Hf2NiC (Cmcm), (001) surface, 5.1 Å film / BLYP / work function 2.98 eV
Au2Cu13 (P-1, No. 2), (100) slab, 10.7 Å film / HSE06 / work function 4.33 eV
Hf2Zr2S5Te3 (Pm), sheet, 1 layer / rVV10 / work function 5.20 eV
LaPtAs (I4_1md, No. 109), (110) slab, 4.5 Å film / r2SCAN+SOC / work function 3.43 eV
PtB, (11-20) film, about 9 Å thick, with Ni for the outermost Pt / vdW-DF2 / work function 5.20 eV
FeCoNi2 (P-3m1, No. 164), (11-20) slab, 3.7 Å film / EV93 / work function 3.77 eV
LaScTiIr2 (I-4m2, No. 119), (100) slab, 4.3 Å film / PBEsol / work function 3.14 eV
La3Pd2Si2N3 (I4/mmm, No. 139), (100) slab, 7.7 Å film / HSE06 / work function 2.79 eV
Mn2FeSn (F-43m, No. 216), (110) slab, 4.2 Å film / r2SCAN+rVV10 / work function 4.25 eV
RhCuSe4 (P2/m), (100) surface, 9.6 Å film / HSE06 / work function 6.03 eV
ZrMnGe, slab model of the (001) surface, about 14 Å thick (on the ordered crystal's own axes) / SOGGA / work function 3.34 eV
Mg3Y3Ir2Au, slab model of the (10-10) surface, about 13 Å thick (on the ordered crystal's own axes), with Sc for the outermost Y / BLYP / work function 2.27 eV
Ca2Cu3, slab model of the (10-10) surface, about 11 Å thick, with Sr for the outermost Ca / HISS / work function 2.84 eV
Sb6S4Se2Te3, neutral antimony antisite on the sulfur site (Sb_S) (site 3 of 4) in a sheet, 30-atom cell / r2SCAN (remark: doubtful) / work function 5.04 eV
Co4Ni (Immm, No. 71), (001) slab, 18.3 Å film / r2SCAN / work function 4.41 eV
Ca2Mg3Ir (P63/mmc), (10-10) surface, 15.3 Å film / r2SCAN+D3(BJ) / work function 2.94 eV